## PbMg2Se3 [P-3m1, trigonal]
PET-MAD-S 1.6 (machine-learned potential) results
shear modulus (Hill average): 35.05 GPa
Young's modulus (Hill average): 87.65 GPa
elastic constant C11: 99.71 GPa
elastic constant C12: 35.32 GPa
elastic constant C13: 37.05 GPa
elastic constant C33: 109.2 GPa

## Ba2ZrTaO6 [P4/mmm, tetragonal]
LAK results
remark: doubtful: it includes the strain energy of another functional's geometry
energy of formation: -3.39 eV/atom

## TaSi4C5 [P3m1]
r²SCAN+rVV10 results
remark: doubtful: it includes the strain energy of another functional's geometry
energy of formation: -0.18 eV/atom

## BaZrO3 (barium zirconate) [P4mm, tetragonal], keeping the PbZrO3 lattice
DFT (PBEsol) results
calculated smallest direct gap: 3.262 eV
experimental value: unstrained BaZrO3 (cubic perovskite, Pm-3m): smallest direct gap 5.3 eV (Γ-Γ)

## NaBeAs [F-43m]
DFT (PBE) results
hole mass (harmonic mean over directions): 0.213 m_e
shear modulus (Hill average): 23.45 GPa
Young's modulus (Hill average): 61.81 GPa
energy relative to the P63/mmc structure: 308.0 meV/atom
Poisson's ratio (Hill average): 0.318

## SrMgHfTiO6 [F-43m, cubic], at a pressure of 8 GPa
HSEsol results
calculated smallest direct gap: 3.148 eV

## AgCuAl4 [I422]
MACE-MPA-0 (machine-learned potential) results
elastic constant C44: 19.70 GPa
Poisson's ratio (Hill average): 0.374
longitudinal speed of sound in a polycrystal: 5.188 km/s
transverse speed of sound in a polycrystal: 2.329 km/s
elastic Debye temperature: 307.6 K

## Zn4InScO7 [P63/mmc, hexagonal]
DFT (r2SCAN) results
mean electron mass: 0.25 m_e